Computed values

K3TeF [No. 221], +1.2% equibiaxial strain in (001) by HSE06@PBE -> calculated smallest direct gap 3.254 eV